First-principles data

r2SCAN on HSE06 geometries run on alpha-quartz SiO2 (space group P3_221), lithium-vacancy pair (Li_i–V_Si), charge -2, spin 1/2, about C1 symmetry (remark: HSE06, which gave the structure, may spread the hole too far) finished: summed spin population Σρ(Li) = -0.01 electrons, summed spin population Σρ(O) = 0.99 electrons, summed spin population Σρ(Si) = 0.01 electrons